DFT results

| Crystal | Space group | Case | Theory | Remark | Result |
|---|---|---|---|---|---|
| Co₅Ga₄Sb₂ | C2/m, #12 | (010) slab, slab: large | RPBE | relaxed again into space group R-3m, with a volume 11% larger than its try's | ΔE_Cl (RPBE) -0.94 eV |
| LaAl₂N₃ | Cmc2₁, #36 | - | r2SCANh | - | calculated electronic band gap 2.8 eV |
| Ca₂As₂O₇ | P1̄, #2 | (100) slab | DFT-r2SCAN | - | surface energy σ 0.5 J/m^2 |
| full-Heusler Fe2TiGe | Fm-3m | - | DFT-r2SCAN | - | total magnetic moment per atom 0.0 μB per atom |
| ScTi2GeN2 | R-3m | - | DFT-r2SCAN | - | bulk elastic modulus 191 GPa |
| Ga(OH)₂F | P1̄, #2 | (100) slab | HSE06, as a correction to r2SCAN+rVV10 | about 0.6 eV less on a face of like energy | ionization potential from the HSE06 hybrid functional 10.05 eV; depth of the HSE06 conduction band minimum below the vacuum level 4.15 eV |
| Hf₂B₂O₇ | P4₁2₁2, #92 | - | DFT-r2SCAN | - | total magnetic moment per atom 0.0 μB per atom |
| KSm₆₃ | Fm3̄m, #225 | - | DFT-r2SCAN | 4f moments left out | total magnetic moment per atom 0.0 μB per atom |
| Ti₃O₃(AsO₄)₂ | C2/c, #15 | - | DFT-HSE06 | - | ΔH_f -2.3 eV per atom |
| Hf₃Pd₂Te | I4/mmm, #139 | - | DFT-r2SCAN | - | volumetric mass density 10.35 g/cm^3; formation energy with respect to competing phases 183 meV per atom; atomisation energy per atom 5.47 eV per atom; DOS at the Fermi level 0.57 per eV per atom |
| Rh₃In₂Al | P2/m, #10 | - | DFT-r2SCAN | - | calculated electronic band gap 0.0 eV |
| MgZn2S3 | Cmc21 | - | DFT-r2SCAN | - | volume 21 Å³ per atom |
| D024 HfPt₃ | - | - | DFT-r2SCAN | - | volumetric mass density 19.71 g/cm^3; formation energy with respect to competing phases -148 meV per atom; atomisation energy per atom 7.00 eV per atom; DOS at the Fermi level 0.09 per eV per atom |
| Na₄GaVN₄ | P2₁2₁2, #18 | - | DFT-HSE06 | - | calculated E_g (direct) 2.93 eV |
| InAl2Sb3 | Cmc21 | - | r2SCAN+rVV10 | - | calculated electronic band gap 1.1 eV |
| BaSrNF | R3m, #160 | - | r2SCAN+rVV10 | - | volume 20 Å³ per atom |
| LaPa₃N₄ | Cmmm, #65 | (021) slab | DFT-r2SCAN | - | surface energy σ 1.5 J/m^2 |
| HoCuZn₂O₄ | P3̄m1, #164 | - | DFT-r2SCAN | 4f moments left out | total magnetic moment per atom 0.0 μB per atom |
| K₃YH₆ | P2₁/c, #14 | - | DFT-r2SCAN | - | rigidity modulus 11 GPa; modulus of elasticity 27 GPa |
| PbHg10RuSe4S8 | P1 | - | r2SCAN+rVV10 | - | volumetric mass density 8.44 g/cm^3; formation energy with respect to competing phases 127 meV per atom; atomisation energy per atom 2.40 eV per atom |
| Ba₄Ti₁₁O₂₆ | P1, #1 | - | r2SCAN+rVV10 | - | total magnetic moment per atom 0.0 μB per atom |
| Pr₂PdO₄ | I4/mmm, #139 | - | DFT-r2SCAN | 4f levels left out | calculated electronic band gap 0.0 eV |
| Pd3Au3Zn2Ga2Al2 | P-3m1 | (0001) surface, slab: large | RPBE | - | ΔE_H (RPBE) 0.23 eV; DFT-RPBE CO adsorption energy -0.30 eV; difference in adsorption energy (H minus CO) calculated with the RPBE functional 0.53 eV |
| LiAgF₆ | R3̄, #148 | - | r2SCAN+rVV10 | - | volumetric mass density 4.17 g/cm^3; formation energy with respect to competing phases -17 meV per atom; atomisation energy per atom 2.74 eV per atom |